DFT results

When Hf2CoCu (P4/mmm) is calculated with PBEsol+DMFT, the largest persistent d-electron local moment in the paramagnet is 0.426 μB, the largest instantaneous d-electron local moment is 1.489 μB and the quasiparticle mass enhancement is 1.331. When the (001) surface of NbGa (I41/amd) (9.8 Å film) is calculated with r2SCAN+D3(BJ)-ATM, the specific surface energy is 2.39 J/m^2. When As substituting for Te (site 1 of 2) in InSbTe2 (R3m) (1 in 14) is calculated with LAK (remark: doubtful: it includes the strain energy of another functional's geometry), the substitution energy is 0.88 eV. When a neutral C interstitial in Sc3Pd12Sb (P4/mmm) (32-atom cell, from the pure elements) is calculated with SG4 (remark: doubtful: it includes the strain energy of another functional's geometry), the formation enthalpy is 1.26 eV. We ran PBEsol on the (110) half-Heusler MgCuSb surface (10.9 Å film) and found that its specific surface energy is 0.87 J/m^2. We ran r2SCAN+rVV10 on La6Pt4NiAuIn6 (P-62m) and found that its formation energy is -0.97 eV/atom. When the (10-11) hcp elemental ruthenium surface (P63/mmc) (8.2 Å film) is calculated with r2SCAN, the N(E) within ~0.2 eV of EF is 1.090 states/eV per atom. We ran LDA on Bi substituting for Si in TaSi2 (P3212) (1 in 18) and found that its N(E) within ~0.4 eV of EF is 0.306 states/eV per atom. When a sheet of Ni5SnSe2 (I4/mmm) (1 layer) is calculated with rVV10, the formation energy is -0.17 eV/atom. We ran r2SCAN on Al substituting for Zn in CdHg2ZnS4 (R3m) (1 in 4) and found that its substitution energy is 0.05 eV. When SnGeSi2O8 (P2/m) is calculated with HSE06, the calculated largest energy gap near the Fermi level is 4.577 eV and the calculated gap between the highest occupied and lowest unoccupied levels is 4.577 eV. When the (100) Ir2Ni surface (Immm) (12.1 Å film) is calculated with PBEsol, the vacuum work function is 5.08 eV. We ran r2SCAN on the (010) surface of HgZn4S4Se (Imm2) (7.8 Å film) and found that its mean NN distance is 2.318 angstrom, its film thickness t from the outermost nuclear positions is 6.454 angstrom and its shortest interatomic distance is 2.268 angstrom. We ran LDA on a neutral O vacancy (next to 2 Ni and 2 Zn) in NiZn2O4 (Imma) (28-atom cell, from the pure elements) (remark: doubtful: it includes the strain energy of another functional's geometry) and found that its formation enthalpy is 2.25 eV. We ran LDA on the (110) In3P2Sb surface (Cmc21) (12.7 Å film) (remark: doubtful: it includes the strain energy of another functional's geometry) and found that its specific surface energy is 0.55 J/m^2. When Ru substituting for Cr in L12 CrPt3 (Pm-3m) (1 in 8) is calculated with r2SCAN, the N(E) within ~0.4 eV of EF is 1.101 states/eV per atom, the spin polarization near the Fermi level is 45.79 % and the maximum spin magnetic moment on a single atom is 3.245 μB.